Compound & System & Method & Remark & Height above the sheet's mid-plane [Å] \\
\hline
one Zn atom on free-standing monolayer 1T-SnS2 with one S vacancy in the upper face & where it lands from above & r2SCAN+rVV10 & this method missed its lab check & 1.61 \\